Simulation summary

Q: What does r2SCAN give for tetragonal Y2Pd2Ag [P4/mbm, No. 127]?
A: The CIE L* is 74, the a* coordinate in CIELAB color space is 1, the colour coordinate b* is 4 and the CIELAB chroma C* is 4.

Task: estimate the r²SCAN+U result for trigonal TlSrUCl6 [P-31c, No. 163].
Answer: magnetic moment 0.33 Bohr magnetons per atom

Task: estimate the r²SCAN+rVV10 result for monoclinic GeAsP [P21, No. 4].
Answer: K/μ 1.19, longitudinal sound velocity 4.08 km/s, shear sound velocity 2.57 km/s, mean sound velocity v_m 2.83 km/s, T_Debye 298 K and glass limit of κ_lat 0.64 W/mK

Q: What does HSE06 give for monoclinic Li3W(PO4)2 [C2/m, No. 12]?
A: The largest absolute integrated magnetization in any W atomic sphere is 1.53 Bohr magnetons.

Task: estimate the r2SCAN result for orthorhombic Ta7In [Cmmm, No. 65].
Answer: Ta 5d partial density of states at the Fermi level per eV per Ta atom 0.69, In 5s partial density of states at the Fermi level per eV per In atom 0.021 and In 5p partial density of states at the Fermi level per eV per In atom 0.20

Task: estimate the r²SCAN+rVV10 shifted to the HSE06 gap result for monoclinic C16H10 [P21/c, No. 14].
Answer: long-wavelength refractive index 2.07, high-frequency dielectric constant 4.27, RI at 589 nm 2.29, long-wavelength refractive-index anisotropy 0.787, 589 nm birefringence 1.078 and Abbe coefficient 4.7

Task: estimate the r²SCAN+rVV10 result for tetragonal ordered Mg0.2Hg0.8S [I-4m2, No. 119].
Answer: formation energy relative to the convex hull 50 meV atom⁻¹, energy of cohesion 2.50 eV/atom, density ρ 6.57 g/cm^3 and ΔH_f (incl. SOC) -0.493 eV/atom

Q: What does r2SCAN give for hexagonal Ba2Mg2CuP3 [P63/mmc, No. 194]?
A: The band gap pressure coefficient is -21.5 meV/GPa, the theoretical band gap volume deformation potential is 1.24 eV, the theoretical direct-gap volume deformation potential a_V is 0.01 eV and the bulk modulus (K) is 57.6 GPa.